In_P in single-layer phosphorene without substrate by r2SCAN+rVV10 -> lowest-energy charge state for a mid-gap Fermi level 0.00 e